Simulation summary

Within DFT (r2SCAN), trigonal Ta3Sc6C6S2Cl (space group P-3m1) is found to have a formation enthalpy of -1.3 eV atom⁻¹. Within DFT (r2SCAN), trigonal Fe2Sb (space group P-3m1) (remark: the magnetic order is undecided) is found to have a maximum local magnetic moment of 2.88 μB, a volume magnetization μ0M of 1.35 T, an unsigned degree of spin polarisation at EF of 14 % and an energy change from FM to the most stable non-FM ordering of 2 meV per magnetic atom. Within DFT (r2SCAN), a (310) slab of cubic MgTl2O4 (space group Fd-3m) is found to have a γ_surf of 0.9 J/m². La2ScZrNi4 (space group Pmm2) was studied in DFT (r2SCAN), where its ρ equals 6.84 g/cm^3, its energy above the convex hull of competing phases equals 57 meV atom⁻¹, its cohesive energy per atom equals 4.84 eV atom⁻¹ and its density of states at the Fermi energy equals 0.66 per eV per atom.